B3P2Sb in P3m1, Te-on-P substitution (site 4 of 4), 1 in 16 | DFT (LDA) (remark: doubtful: it includes the strain energy of another functional's geometry) | substitution energy 2.88 eV
BiLaTe in Pnma, Zr-on-La substitution, 1 in 8 | hybrid DFT (HSE06) | calculated widest gap near the Fermi level 0.277 eV | calculated gap between filled and empty levels 0.000 eV